Simulation summary

formula	system	method	smallest interatomic distance between non-bonded adsorbate Ga and surface Cl atoms [angstrom]
GaMe3 adsorbed on Ge(111), with one Cl on each top Ge atom	non-dissociative adsorption, θ = 0.80 nm⁻²	r2SCAN+rVV10	3.70